Computed values

crystal; space group; case; functional; remark; result
Hf3PbO; Cmcm; under biaxial strain of -3% in the (010) plane, other dimensions fixed; r²SCAN; -; calculated band gap 0.00 eV
Sc3HfN4; Cmmm; ε_[001] = -1%, uniaxial; HSE06; -; density of states within about 0.2 eV of the Fermi level 0.114 states/eV per atom
YLu2As3; I4/mmm; -; GGA-PBEsol; -; density of states within about 0.2 eV of the Fermi level 0.114 states/eV per atom
Mn5Pd; P-3m1; -; PET-OMat-S (machine-learned potential); -; formation energy 0.05 eV per atom
Nb7C2N5; Immm; Immm order with 43% unlike pairs; GGA-PBEsol; -; "density of states within about 0.4 eV of the Fermi level 0.433 states/eV per atom; energy relative to the Immm order with 48% unlike pairs 0.646 meV/atom"
C4H8N2O3; P21; at 3 GPa; rVV10; -; electron effective mass 3.26 electron masses
Ruddlesden–Popper Sr3V2O7; -; ε_[100] = +3.6%, uniaxial; r²SCAN; -; calculated band gap 0.00 eV
LiYbAu2P2; P-3m1; -; LDA; -; volume 16.9 Å³ per atom
chalcopyrite-type ZnSnP2; -; (110)-plane biaxial strain: +2%; PBEsol+D3; -; volume 22.7 Å³ per atom
C6H10O3; P32; -; rVV10; -; calculated smallest direct gap 4.378 eV
Sr3In3Ge2TaO14; P321; -; SevenNet-0+D3(BJ) (machine-learned potential); -; lowest optical phonon at the zone centre (negative if imaginary) -67.40 cm⁻¹
YLuK2F8; P4/mmm; -; HSE06; -; calculated band gap 8.60 eV
V5C4N; R-3m; -; r²SCAN; -; volume 8.8 Å³ per atom
Zr2Fe2RhPdAl2; P-4m2; keeping the Ti2Fe2RhPdAl2 lattice; r²SCAN; -; density of states within about 0.2 eV of the Fermi level 0.439 states/eV per atom
AgNi4Sn; F-43m; -; GGA-PBEsol; -; calculated band gap 0.00 eV
Zr3S2Se2Te2; P3m1; ordering with P3m1 symmetry, 26% of pairs unlike; rev-vdW-DF2; doubtful: a label or description may not fit the structure that was computed; energy relative to the P3m1 order with 16% unlike pairs -19.44 meV/atom
TeSe2; C2; -; HSE06+D3(BJ); -; volume 26.7 Å³ per atom
NiAu; Pm-3m; keeping the PdAu lattice; BEEF-vdW; -; "density of states within about 0.2 eV of the Fermi level 1.677 states/eV per atom; mean Fermi velocity 1.947 10⁵ m/s; spin polarisation near the Fermi level -73.41 %; largest spin moment on one atom 0.373 μB"
SOI2; P21/c; at p = 1 GPa; HSE06+D3(BJ); -; calculated band gap 1.91 eV
Hf2Zr2Al3; P6/mmm; +1% biaxial strain in the (0001) plane; MACE-MPA-0 (machine-learned potential); -; "energy relative to the unstrained cell 2.453 meV/atom; mean in-plane stress, positive in tension 1.998 GPa"
Nb2CoMo6; C2/m; -; GGA-PBEsol; -; volume 15.3 Å³ per atom
Sn2Pb2SSe3; P3m1; at p = 1.5 GPa; PBE0; -; calculated smallest direct gap 1.843 eV
WVO4; I41md; -; AM05+U; -; density of states within about 0.4 eV of the Fermi level 0.336 states/eV per atom
Fe5Co6Ga; Cmmm; -; GGA-PBEsol; -; volume 11.1 Å³ per atom